Simulation summary

[PBEsol] orthorhombic Al4CO4 (Cmc2_1, #36), nitrogen atom occupying an oxygen lattice site (site 3 of 3), site fraction 1/16: net spin moment of the cell = 1 μB, largest spin moment on one atom = 0.406 μB
[RPBE] half-Heusler SnCuMg: density of states within about 0.4 eV of the Fermi level = 0.340 states/eV per atom
[r2SCAN] orthorhombic Hg2Zn2S3Se (Pmm2, #25): elastic Debye temperature = 218.3 K
[PET-OMat-S (machine-learned potential)] orthorhombic AlWTi (Fmm2, #42), (0 0 1) surface, film thickness 20.9 Å: surface energy = 2.08 J/m²
[LDA] FeB-type MnB (Pnma), (001) surface, 6.2 Å film: density of states within about 0.2 eV of the Fermi level = 0.845 states/eV per atom, spin polarisation near the Fermi level = 28.63 %, largest spin moment on one atom = 2.480 μB
[rev-vdW-DF2] Nb2W2Se5Te3 (P3m1), neutral Se vacancy (site 3 of 5), 36-atom cell: density of states within about 0.4 eV of the Fermi level = 0.461 states/eV per atom
[PBE] orthorhombic In3P2As (C222, #21), neutral indium self-interstitial, 24-atom cell, μ_i = μ_i(pure element) (remark: doubtful): formation energy = 2.95 eV
[PBEsol] rhombohedral Ge5Si3 (R3m, #160), neutral silicon-site vacancy (site 5 of 6), calculated in a cell of 48 atoms: mean outward shift of the defect site's first shell of neighbours = -0.464 Å, largest shift of a host atom = 1.150 Å
[PET-OMAD-S (machine-learned potential)] monoclinic PtHfS2Se2 (Pm, #6), neutral antisite platinum on the hafnium sublattice, 24-atom cell, μ_i = μ_i(pure element) (remark: doubtful: it includes the strain energy of another functional's geometry): formation energy = 3.03 eV
[PBE] trigonal CuAgCl2 (P3m1, #156), (11-20) surface, film thickness 5.9 Å: mean distance to the nearest neighbour = 2.333 Å, distance between the film's outermost nuclei = 4.495 Å, shortest distance between two atoms = 2.248 Å
[r2SCAN+D3(BJ)] orthorhombic W3NbSe8 (Pmm2, #25), neutral selenium-site vacancy (site 4 of 4), calculated in a cell of 24 atoms: mean outward shift of the defect site's first shell of neighbours = -0.120 Å, largest shift of a host atom = 0.155 Å
[LDA] monoclinic InSc2Y2N5 (C2/m, #12), (1 0 0) surface, film thickness 18.8 Å: mean distance to the nearest neighbour = 2.197 Å, distance between the film's outermost nuclei = 17.53 Å, shortest distance between two atoms = 1.988 Å
[r2SCAN] trigonal Cd3Mg3SeTe5 (P3m1, #156), neutral antisite cadmium on the tellurium sublattice (site 1 of 5), calculated in a cell of 36 atoms: mean outward shift of the defect site's first shell of neighbours = 0.000 Å, largest shift of a host atom = 0.170 Å
[PBEsol] tetragonal Hg2SSe (P-4m2, #115), neutral mercury-site vacancy, 32-atom cell, μ_i = μ_i(pure element): formation energy = 1.88 eV
[SevenNet-0+D3(BJ) (machine-learned potential)] rhombohedral Sn2ZnCdO6 (R3, #146), neutral antisite tin on the zinc sublattice, 40-atom cell, μ_i = μ_i(pure element): formation energy = 0.58 eV
[LDA] trigonal Mo2SSe3 (P3m1, #156), neutral molybdenum-site vacancy (next to 6 Se), calculated in a cell of 24 atoms: computed gap between filled and empty levels = 0.000 eV